DFT results

With optB88-vdW//rev-vdW-DF2, we obtain for Ru(C2H5)Cp(CO)2 adsorbed on Ru(0001) precovered with 5.0 C2H5 per nm² (1.59 nm² cell) (remark: the same calculation in rev-vdW-DF2 missed its lab check on clean surfaces; the layer rearranges into a higher form than its reference, and a lower one may exist; the search may have missed a lower arrangement of the layer; it binds differently on the clean surface) a change in adsorption energy from the clean surface (positive if weaker) of 1.28 eV.